cubic ScTiBe4 [F-43m, cubic]
functional: DFT (PBE)
shear modulus: 78 GPa
Young's modulus of elasticity: 187 GPa

trigonal HfVI6 [P-31m, trigonal]
functional: r2SCAN+rVV10
max. atomic moment: 2.51 μ_B
magnetisation μ0M: 0.00 T
ferromagnetic stabilization energy relative to the lowest competing magnetic order: -35 meV per magnetic atom